DFT results

[LMBJ] monoclinic MgGeO3 (magnesium metagermanate) (P21/m, no. 11), -3% uniaxial strain along [010]: electron effective mass m* = 0.53 m0
[LAK] monoclinic Ag2CO3 (silver carbonate) (P21/m, no. 11): electron effective mass m* = 0.69 m0
[GGA-PBEsol] orthorhombic Ba3SrNi4O8 (Imm2, no. 44), -0.5% uniaxial strain along [001] (remark: doubtful): electron effective mass m* = 1.83 m0
[r²SCAN] monoclinic TiSi2O6 (C2, no. 5), +2.4% uniaxial strain along [010] (remark: doubtful): electron effective mass m* = 5.41 m0
[GGA-PBEsol] rhombohedral Ca2In3GaB4O14 (R3, no. 146): electron effective mass m* = 0.66 m0
[HSE06] cubic Rb3TaTe4 (I-43m, no. 217), +3.6% biaxial strain in the (001) plane, other dimensions held: electron effective mass m* = 0.82 m0
[GGA-PBEsol] tetragonal Rb2AuBr7 (I4/mmm, no. 139): electron effective mass m* = 0.25 m0
[PBEsol+D3(BJ)] monoclinic Ba2LuBiO6 (C2/m, no. 12): electron effective mass m* = 0.34 m0